Calculated properties

When Ca2Cu4Se3S in Cm is calculated with PBEsol, the compression modulus is 76 GPa.
We ran PBEsol on MoTiN₂ in #141 and found that its enthalpy of formation is -1.10 eV/atom.